{"formula": "hexagonal W-Bi compound WBi", "sg": "P63/m", "xc": "r²SCAN+rVV10", "energy of formation [eV/atom]": 0.55}
{"formula": "monoclinic InSbTe3", "sg": "P21/m", "xc": "r²SCAN+rVV10", "energy of formation [eV/atom]": -0.26}
{"formula": "monoclinic Hf3Pd4P4 (hafnium palladium phosphide)", "sg": "Pm", "case": "(100) slab", "xc": "r2SCAN", "surface energy [J/m2]": 1.54}
{"formula": "monoclinic Hf2NbO6 (hafnium niobium oxide)", "sg": "P21/c", "xc": "r2SCAN", "energy above competing phases [meV/atom]": 32, "states at Fermi level [per eV per atom]": 0.02}
{"formula": "orthorhombic LiMnO2", "xc": "r²SCANh", "net moment [μB/atom]": 0.00}
{"formula": "Cu2AuSn", "sg": "Pmmn", "case": "(101) surface", "xc": "r2SCAN", "surface energy [J/m2]": 0.83}
{"formula": "monoclinic Cu3RuO4 (copper ruthenium oxide)", "sg": "C2/m", "xc": "r2SCAN", "density [g/cm³]": 6.26, "energy above competing phases [meV/atom]": 32, "cohesive energy [eV/atom]": 4.47, "states at Fermi level [per eV per atom]": 0.15}
{"formula": "TaW2N5", "sg": "Pca21", "xc": "r2SCAN", "density [g/cm³]": 12.16, "energy above competing phases [meV/atom]": 24, "cohesive energy [eV/atom]": 6.73}